Within r2SCAN+rVV10, B2 CoSi is found to have a density of 6.89 g/cm³, a cohesive energy of 5.25 eV/atom and a states at Fermi level of 0.306 per eV per atom. In experiments on CoSi (B20, P213), the density is 6.5 g/cm³.
MoCoPt2 [I4/mmm, no. 139] was studied in r²SCAN, where its largest atomic moment equals 1.87 μB, its magnetisation equals 0.09 T, its size of the spin polarisation at Fermi level equals 2 % and its lead of parallel spins over the best other order equals -11 meV per magnetic atom.
Li3MnO2F2 [Cc, no. 9] was studied in r2SCAN+U, where its magnetic moment equals 0.00 μB per atom.
IrCuSi2 [C2/m] was studied in r²SCAN, where its density equals 9.27 g/cm³, its energy above competing phases equals 77 meV/atom, its cohesive energy equals 5.48 eV/atom and its states at Fermi level equals 0.18 per eV per atom.
TaMn2SiC2 [P6_3/mmc, no. 194] (double counting: fixed, bands: r2scan, kelvin: 600) was studied in r2SCAN+DMFT at 600 K with a fixed double counting, paramagnetic, where its paramagnet's gap by DMFT equals 0.0 eV, its paramagnet's largest lasting local moment along one axis by DMFT equals 1.07 μB and its largest instantaneous local moment along one axis by DMFT equals 2.17 μB.
Al5O3N3 [Pmm2, no. 25] was studied in r²SCAN, where its magnetic moment equals 0.00 μB per atom.
Within HSE06, Li16CuTi5Nb2Si8O39(O2) [P1, no. 1] is found to have a calculated band gap of 2.50 eV.
Sr3BiMn2Ti2O12 [Cc, no. 9] was studied in r²SCAN (remark: not an altermagnet), where its spin polarisation of a current along its best direction equals 0.00 %, its largest altermagnetic splitting equals 0.00 eV and its mean altermagnetic splitting equals 0.000 eV.
NH4CrCl3 [Pnma] was studied in r2SCAN+rVV10, where its largest atomic moment equals 3.52 μB, its magnetisation equals 0.39 T and its lead of parallel spins over the best other order equals 69 meV per magnetic atom.
Within r²SCAN, YGe3N3 [C222_1, no. 20] is found to have a density of 5.15 g/cm³, an energy above competing phases of 163 meV/atom and a cohesive energy of 4.78 eV/atom.
Within r²SCAN, NaMgCd6 [P-6m2] is found to have a bulk modulus of 46 GPa.
Within r2SCAN+rVV10, In2GeTe4 [P63/mmc] is found to have a calculated band gap of 0.00 eV.
SnNb2O5 [P2_1/c, no. 14] was studied in r2SCAN+rVV10, where its density equals 5.90 g/cm³, its energy above competing phases equals 88 meV/atom and its cohesive energy equals 6.38 eV/atom.
BeSi2Sb2 [Pmma, no. 51] was studied in r2SCAN+rVV10, where its volume equals 23.2 Å³ per atom.
KCu2F6 [Ima2, no. 46] was studied in a test of r2SCAN+rVV10's magnetic order (no splitting calculated) (remark: not an altermagnet), where its mean altermagnetic splitting in HSE06 equals 0.000 eV.
CuIn2Si2N5 [R-3m] was studied in r²SCAN, where its calculated band gap equals 0.29 eV.
Within r2SCAN+rVV10, TiTa4Se5S3 [P6_3mc, no. 186] is found to have a density of 8.27 g/cm³, an energy above competing phases of 6 meV/atom, a cohesive energy of 5.88 eV/atom and a states at Fermi level of 0.32 per eV per atom.
SrCuMn2O5 [P2_1/c, no. 14] was studied in r2SCAN+U, where its volume equals 11.6 Å³ per atom.
Ti2WO6 [P-42_1m, no. 113] was studied in r2SCAN+U, where its density equals 6.38 g/cm³ and its states at Fermi level equals 0.015 per eV per atom.
In3Te4Br [C2, no. 5] was studied in rev-vdW-DF2, where its formation energy equals -0.32 eV per atom.
Within r²SCAN, CuNbO4 [P2/c, no. 13] is found to have a formation energy of -1.84 eV per atom.
Within HSE06, Sr7Sc6TiO18 [R-3, no. 148] is found to have a calculated least direct gap of 4.97 eV.
Within r2SCAN+U, Cu2GaO4 [Imma, no. 74] is found to have a formation energy of -1.17 eV per atom.
Within AFQMC on cohesion (with the RPA's size correction), K3Ag3As2 [R-3m, no. 166] is found to have a cohesive energy by AFQMC of 2.51 eV per atom and a share of the cohesive energy that comes from correlation of 59 %.